Calculations on the neutral point defect Co_Al in Al2CoFe (P4/mmm, #123) (32-atom supercell at +2.25% (001) epitaxial strain) with PBEsol yield a mean outward displacement of first-shell atoms from the defect site of -0.016 Å and a largest host-atom relaxation distance of 0.058 Å. Calculations on the neutral point defect Ag_Y (site 2 of 3) in Ag4Y3Ca (P4/mmm, #123) (32-atom supercell) with r²SCAN yield a mean outward displacement of first-shell atoms from the defect site of 0.071 Å and a largest host-atom relaxation distance of 0.146 Å. Calculations on a neutral Be vacancy in K4BeAs2 (R-3m) (49-atom cell) with r²SCAN yield a mean outward displacement of first-shell atoms from the defect site of -0.729 Å and a largest host-atom relaxation distance of 0.729 Å. With r²SCAN, we obtain for the neutral point defect V_Ga in Ga4InCuO8 (F-43m, #216) (28-atom supercell) a mean outward displacement of first-shell atoms from the defect site of 0.218 Å and a largest host-atom relaxation distance of 0.334 Å. With HSE06, we obtain for a neutral As vacancy in NaScAs2O7 (C2) (33-atom cell) a mean outward displacement of first-shell atoms from the defect site of -0.324 Å and a largest host-atom relaxation distance of 1.081 Å. Calculations on the neutral point defect Te_Sn in SnCu2MgTe4 (P-42m, #111) (32-atom supercell) with r²SCAN yield a mean outward displacement of first-shell atoms from the defect site of 0.151 Å and a largest host-atom relaxation distance of 0.157 Å. Calculations on the neutral point defect Ca_Ni in Ni3PdCaB (P6/mmm, #191) (36-atom supercell) with r²SCAN yield a mean outward displacement of first-shell atoms from the defect site of 0.151 Å and a largest host-atom relaxation distance of 0.286 Å. With r²SCAN, we obtain for the neutral point defect V_Pt (site 3 of 3) in Ga3ZnPt4La2 (P-4m2, #115) (30-atom supercell) a mean outward displacement of first-shell atoms from the defect site of -0.131 Å and a largest host-atom relaxation distance of 0.259 Å. Calculations on the neutral point defect V_Ru (next to 8 Al, 1 Co and 5 Ru) in Al5NiCoRu3 (P4mm, #99) (40-atom supercell) with r²SCAN yield a mean outward displacement of first-shell atoms from the defect site of -0.008 Å and a largest host-atom relaxation distance of 0.030 Å. With r²SCAN, we obtain for the neutral point defect V_Co in IrCoSr3O6 (R-3c, #167) (44-atom supercell) a mean outward displacement of first-shell atoms from the defect site of 0.183 Å and a largest host-atom relaxation distance of 0.204 Å. With HSE06, we obtain for the neutral point defect V_Se (next to 2 Sr and 3 Y) in AgYSrSe3 (C2/m, #12) (36-atom supercell) a mean outward displacement of first-shell atoms from the defect site of 0.068 Å and a largest host-atom relaxation distance of 2.083 Å. With r²SCAN, we obtain for the neutral point defect V_Mg (14-fold site) in PdMg2 (I41/amd, #141) (48-atom supercell) a mean outward displacement of first-shell atoms from the defect site of 0.000 Å and a largest host-atom relaxation distance of 0.164 Å. With r²SCAN, we obtain for the neutral point defect V_Y (14-fold site) in In4ScY3 (P4/mmm, #123) (32-atom supercell) (remark: doubtful: the result may have an error that comes from the set-up or the analysis) a mean outward displacement of first-shell atoms from the defect site of -0.103 Å. With r²SCAN+rVV10, we obtain for a neutral Pt-on-Se antisite (next to 2 Sn and 1 Ti) in TiSn2PtSe8 (P2/m) (24-atom cell) a mean outward displacement of first-shell atoms from the defect site of -0.273 Å and a largest host-atom relaxation distance of 0.401 Å. Calculations on the neutral point defect V_Bi in Bi2CuPd9 (P4/mmm, #123) (24-atom supercell) with r²SCAN yield a mean outward displacement of first-shell atoms from the defect site of -0.050 Å and a largest host-atom relaxation distance of 0.106 Å. With r²SCAN, we obtain for the neutral point defect V_Pt in InPtZr (F-43m, #216) (24-atom supercell) a mean outward displacement of first-shell atoms from the defect site of 0.080 Å and a largest host-atom relaxation distance of 0.176 Å.